Simulation summary

[DFT (LDA)] Ba2ZrPbO6 [P4/mmm] (remark: without LO-TO splitting): highest Γ-point phonon frequency = 756 1/cm
[PET-OMat-S+D3(BJ) (machine-learned potential)] WMoSe3Te [P3m1], -0.75% uniaxial strain parallel to [1-100] (remark: without LO-TO splitting): highest Γ-point phonon frequency = 342 1/cm
[PET-OMat-S (machine-learned potential)] Ru6GeAs [R-3m] (remark: without LO-TO splitting): highest Γ-point phonon frequency = 293 1/cm
[DFT-PBE] TiSiO4 [Cmmm], (001) biaxial strain, ε = -0.8% (remark: without LO-TO splitting): highest Γ-point phonon frequency = 842 1/cm
[PET-OMAD-S (machine-learned potential)] InGaPAs [P3m1], +0.75% uniaxial strain parallel to [0001] (remark: without LO-TO splitting): highest Γ-point phonon frequency = 329 1/cm
[PET-OMAD-S+D3(BJ) (machine-learned potential)] Sc5In2GaN8 [Cm] (remark: without LO-TO splitting): highest Γ-point phonon frequency = 665 1/cm
[DFT-PBE] TiWAl6 [P4/mmm], (001) biaxial strain, ε = -2.4% (remark: without LO-TO splitting): highest Γ-point phonon frequency = 399 1/cm
[DFT-PBEsol] chalcopyrite NaPN2 [I-42d], -2.4% (001) biaxial strain, out-of-plane dimension fixed (remark: without LO-TO splitting): highest Γ-point phonon frequency = 1123 1/cm
[optB88-vdW] HfZrSSe3 [P3m1], +1.5% biaxial strain in the (0001) plane (remark: without LO-TO splitting): highest Γ-point phonon frequency = 300 1/cm
[Stillinger-Weber (force field)] WMoS4, ultrathin sheet, +3.2% uniaxial strain along the shortest lattice vector (remark: without LO-TO splitting): highest Γ-point phonon frequency = 498 1/cm
[SevenNet-l3i5+D3(BJ) (machine-learned potential)] SbInSe2Te [R3m] (remark: without LO-TO splitting): highest Γ-point phonon frequency = 189 1/cm
[SevenNet-l3i5 (machine-learned potential)] TaS2, ultrathin sheet (remark: without LO-TO splitting): highest Γ-point phonon frequency = 349 1/cm